First-principles data

An O atom (bonded to 1 In and 2 Ga; 2.64 Å from the defect) at an O vacancy holding one H (charge +1; as H on metal; the missing O was bonded to 2 In and 1 Ga; nearest metals Ga at 2.0 Å, In at 2.1 Å, In at 2.7 Å, Ga at 3.0 Å and Zn at 3.3 Å) in InGaZnO4 in a low-density amorphous state at 5.53 g/cm³ was studied in DFT-r2SCAN (remark: not checked against measurements; a learned potential made the glass; without the cell's charged background, about 0.2 eV higher per unit of positive charge; with the core hole its sign may differ), where its initial-state O 1s core-level binding energy shift relative to the O average in the defect-free film equals 0.10 eV and its initial-state oxygen 1s core-electron binding energy minus that of the same atom without the defect equals 0.44 eV. Within DFT-r2SCAN, an O atom (bonded to 2 In and 1 Ga; 3.37 Å from the defect) at an O vacancy (charge 0; the missing O was bonded to 3 In; nearest metals In at 1.8 Å, In at 1.9 Å, In at 2.5 Å, In at 3.2 Å and Zn at 3.5 Å) in amorphous oxide with a metal composition of In:Ga:Zn = 2:1:2 (remark: not checked against measurements; a learned potential made the glass; with the core hole its sign may differ) is found to have an initial-state O 1s core-level binding energy shift relative to the O average in the defect-free film of 0.08 eV and an initial-state oxygen 1s core-electron binding energy minus that of the same atom without the defect of 0.18 eV. An O atom (of a hydroxyl; neighbours Zn at 2.10 Å (which has 4 O), In at 2.18 Å (6 O), In at 2.35 Å (5 O); H at 0.996 Å; 1.0 Å from the defect) at interstitial H (charge +1; as a hydroxyl; nearest metals Zn at 2.2 Å, Zn at 2.5 Å, In at 2.6 Å, In at 2.8 Å and In at 2.8 Å) in amorphous oxide with a metal composition of In:Ga:Zn = 1:1:2 was studied in DFT-r2SCAN (remark: not checked against measurements; a learned potential made the glass; without the cell's charged background, about 0.2 eV higher per unit of positive charge; with the core hole its sign may differ), where its initial-state O 1s core-level binding energy shift relative to the O average in the defect-free film equals 0.70 eV and its initial-state oxygen 1s core-electron binding energy minus that of the same atom without the defect equals 1.23 eV. Within DFT-r2SCAN, an O atom (bonded to 3 In; 3.22 Å from the defect) at interstitial H (charge -1; as a hydroxyl; nearest metals Ga at 2.4 Å, In at 2.4 Å, In at 2.7 Å, Ga at 2.9 Å and In at 2.9 Å) in amorphous oxide with a metal composition of In:Ga:Zn = 5:1:3 (remark: not checked against measurements; a learned potential made the glass; the structure isn't a minimum in HSE06; metals trap two of the electrons, and in HSE06 such forms are almost never as stable as charge +1; includes a lasting rearrangement of the glass; without the cell's charged background, about 0.2 eV higher per unit of positive charge; with the core hole its sign may differ) is found to have an initial-state O 1s core-level binding energy shift relative to the O average in the defect-free film of -0.20 eV and an initial-state oxygen 1s core-electron binding energy minus that of the same atom without the defect of 0.13 eV. An O atom (bonded to 3 Ga; 3.98 Å from the defect) at an O vacancy holding two H (charge +2; as one H on metal and a hydroxyl; the missing O was bonded to 1 Ga and 3 Zn; nearest metals Zn at 1.8 Å, Zn at 1.9 Å, Zn at 2.1 Å, Ga at 2.4 Å and In at 3.4 Å) in amorphous oxide with a metal composition of In:Ga:Zn = 1:2:1 was studied in DFT-r2SCAN (remark: not checked against measurements; a learned potential made the glass; without the cell's charged background, about 0.2 eV higher per unit of positive charge; with the core hole its sign may differ), where its initial-state O 1s core-level binding energy shift relative to the O average in the defect-free film equals 0.59 eV and its initial-state oxygen 1s core-electron binding energy minus that of the same atom without the defect equals 0.05 eV. An O atom (bonded to 3 In; 2.97 Å from the defect) at an O vacancy (charge +2; the missing O was bonded to 4 In; nearest metals In at 2.2 Å, In at 2.4 Å, In at 2.4 Å, In at 2.7 Å and In at 4.0 Å) in In2O3 with an amorphous structure was studied in DFT-r2SCAN (remark: not checked against measurements; a learned potential made the glass; without the cell's charged background, about 0.2 eV higher per unit of positive charge; with the core hole its sign may differ), where its initial-state O 1s core-level binding energy shift relative to the O average in the defect-free film equals 0.04 eV and its initial-state oxygen 1s core-electron binding energy minus that of the same atom without the defect equals 0.22 eV. Within DFT-r2SCAN, an O atom (neighbours Ga at 1.83 Å (which has 4 O), Ga at 1.90 Å (4 O), Ga at 2.06 Å (5 O); 2.39 Å from the defect) at an O vacancy holding one H (charge +1; as H on metal; the missing O was bonded to 4 Ga; nearest metals Ga at 1.8 Å, Ga at 2.1 Å, Ga at 2.2 Å, Ga at 2.3 Å and Ga at 3.4 Å) in Ga2O3 with an amorphous structure (remark: not checked against measurements; a learned potential made the glass; without the cell's charged background, about 0.2 eV higher per unit of positive charge; with the core hole its sign may differ) is found to have an initial-state O 1s core-level binding energy shift relative to the O average in the defect-free film of 0.48 eV and an initial-state oxygen 1s core-electron binding energy minus that of the same atom without the defect of 0.64 eV. Within DFT-r2SCAN, an O atom (bonded to 1 In, 1 Ga and 1 Zn; 2.74 Å from the defect) at an O vacancy holding one H (charge +1; as H on metal; the missing O was bonded to 2 In and 1 Ga; nearest metals In at 2.1 Å, In at 2.1 Å, Ga at 2.8 Å, Zn at 3.7 Å and Ga at 3.9 Å) in amorphous oxide with a metal composition of In:Ga:Zn = 2:1:1 (remark: not checked against measurements; a learned potential made the glass; includes a lasting rearrangement of the glass; without the cell's charged background, about 0.2 eV higher per unit of positive charge; with the core hole its sign may differ) is found to have an initial-state O 1s core-level binding energy shift relative to the O average in the defect-free film of 0.23 eV and an initial-state oxygen 1s core-electron binding energy minus that of the same atom without the defect of 0.36 eV. An O atom (bonded to 3 Ga; 3.30 Å from the defect) at an O vacancy (charge +2; the missing O was bonded to 1 In and 2 Ga; nearest metals Ga at 2.2 Å, In at 2.6 Å, Ga at 3.0 Å, Zn at 3.4 Å and In at 3.5 Å) in amorphous oxide with a metal composition of In:Ga:Zn = 1:3:2 was studied in DFT-r2SCAN (remark: not checked against measurements; a learned potential made the glass; includes a lasting rearrangement of the glass; without the cell's charged background, about 0.2 eV higher per unit of positive charge; with the core hole its sign may differ), where its initial-state O 1s core-level binding energy shift relative to the O average in the defect-free film equals -0.15 eV and its initial-state oxygen 1s core-electron binding energy minus that of the same atom without the defect equals -0.48 eV. An O atom (bonded to 2 Ga and 1 Zn; 2.79 Å from the defect) at an O vacancy holding two H (charge 0; as two H on metals; the missing O was bonded to 1 Ga and 3 Zn; nearest metals Zn at 2.0 Å, Zn at 2.1 Å, Ga at 2.6 Å, Zn at 2.8 Å and Zn at 3.3 Å) in amorphous oxide with a metal composition of In:Ga:Zn = 1:3:6 was studied in DFT-r2SCAN (remark: not checked against measurements; a learned potential made the glass; with the core hole its sign may differ), where its initial-state O 1s core-level binding energy shift relative to the O average in the defect-free film equals 0.50 eV and its initial-state oxygen 1s core-electron binding energy minus that of the same atom without the defect equals 0.20 eV. An O atom (bonded to 3 In; 2.93 Å from the defect) at an O vacancy (charge 0; the missing O was bonded to 3 In and 1 Zn; nearest metals Zn at 1.6 Å, In at 1.9 Å, In at 2.5 Å, In at 2.9 Å and In at 3.1 Å) in amorphous oxide with a metal composition of In:Ga:Zn = 3:1:2 was studied in DFT-r2SCAN (remark: not checked against measurements; a learned potential made the glass; it may ionize in a larger cell; with the core hole its sign may differ), where its initial-state O 1s core-level binding energy shift relative to the O average in the defect-free film equals -0.04 eV and its initial-state oxygen 1s core-electron binding energy minus that of the same atom without the defect equals 0.02 eV.